## SiGeCl4 [Pmn21]
LDA results
E_form: -1.02 eV per atom

## TiZrHfSSe5 [P1]
PET-OMAD-S (machine-learned potential) results
remark: doubtful: it includes the strain energy of another functional's geometry
E_form: -1.29 eV per atom

## PbCd4S5 [I4/mmm]
PBEsol results
E_form: -0.53 eV per atom

## GaAsTe2 [R-3m]
MS0 results
E_form: -0.05 eV per atom

## WTa2V3C6 [P4mm]
OFR2 results
E_form: -0.48 eV per atom

## CuAg [I41/amd]
r²SCAN results
E_form: 0.13 eV per atom

## Al2B2PAs3 [Cm]
r²SCAN results
E_form: -0.18 eV per atom

## cubic sodium sulfide
PBEsol results
E_form: -1.07 eV per atom
experiment: formation enthalpy -372 kJ/mol, or -1.29 eV/atom (cubic, 298 K)

## Ta2WZrC4 [Cmmm]
MACE-MPA-0 (machine-learned potential) results
E_form: -0.57 eV per atom

## Ca2ScRuO6 [Fm-3m]
r²SCAN results
remark: not the ground state
E_form: -2.65 eV per atom

## Zn6S3Te2Se [C2]
revTPSS results
remark: doubtful: it includes the strain energy of another functional's geometry
E_form: -0.55 eV per atom

## PbMnF6 [R-3m]
r2SCAN+rVV10 results
E_form: -2.74 eV per atom

## Cd3MgS2Te2 [Cm]
r2SCAN+D3(BJ) results
remark: doubtful: it includes the strain energy of another functional's geometry
E_form: -0.83 eV per atom

## SbAlSe3 [R3m]
rVV10 results
E_form: -0.48 eV per atom

## Cd2RbCsP2 [P4mm]
r2SCAN+rVV10 results
remark: doubtful: it includes the strain energy of another functional's geometry
E_form: -0.46 eV per atom

## GaKH2 [Cmcm]
HSE06 results
E_form: -0.25 eV per atom

## GaAgCs2Cl6 [Fm-3m]
r²SCAN results
E_form: -1.61 eV per atom

## Co6Zn3SiGe2 [Cmmm]
MACE-MPA-0 (machine-learned potential) results
E_form: -0.20 eV per atom

## CsRbOsO2F4 [Cm]
PBEsol results
E_form: -2.07 eV per atom

## LiAg2Sb [P63/mmc]
HSE06 results
E_form: -0.25 eV per atom

## LiAg3TiSe2S2 [Cmm2]
r²SCAN results
E_form: -0.77 eV per atom

## Cs5F4Br [C2/m]
PET-MAD-S 1.6 (machine-learned potential) results
E_form: -2.69 eV per atom

## AlIn3ScN5 [R3m]
r2SCAN+D3(BJ) results
E_form: -0.70 eV per atom

## AlInBAs3 [Cm]
LDA results
remark: doubtful: it includes the strain energy of another functional's geometry
E_form: -0.08 eV per atom